## tetragonal Sc$_3$SiN (space group No. 127)
r²SCAN results
theoretical energy band gap: 0.00 eV

## rhombohedral Li$_2$NiSn$_3$O$_8$ (space group No. 166)
HSE results
theoretical energy band gap: 3.54 eV

## monoclinic Sc$_2$PtGe$_2$ (space group No. 12)
HSE results
theoretical energy band gap: 0.00 eV

## RbK2UF6 (space group No. 146)
r²SCAN+U results
theoretical energy band gap: 0.85 eV

## Cs3PuS3 (space group P-1)
HSE results
theoretical energy band gap: 2.56 eV

## monoclinic Ni$_4$Rh$_3$Ir (space group No. 12)
HSE results
theoretical energy band gap: 0.00 eV

## Rb3La3NpS8 (space group R-3m)
HSE results
theoretical energy band gap: 2.93 eV

## RbK4Pu3O12 (space group No. 229)
r²SCAN results
theoretical energy band gap: 0.33 eV

## orthorhombic MgNiCoO$_4$ (space group No. 74)
HSE results
theoretical energy band gap: 1.43 eV

## beta-Sr$_2$SiO$_4$ (space group No. 14)
GW (G0W0@r²SCAN) results
theoretical energy band gap: 7.50 eV

## monoclinic KDy(C$_2$O$_4$)(SO$_4$)·H$_2$O (space group No. 14)
HSE results
remark: 4f levels left out
theoretical energy band gap: 5.06 eV

## monoclinic IrSbBr$_6$ (space group No. 5)
HSE results
theoretical energy band gap: 2.23 eV